crystal; space group; system; functional; separation of the hafnium–carbon neighbours most extended by the load when sheared to 17.5% strain [Å]
hafnium(IV) carbide; Fm-3m; in shear on (111) along [11-2], other stresses relaxed; r²SCAN; 2.442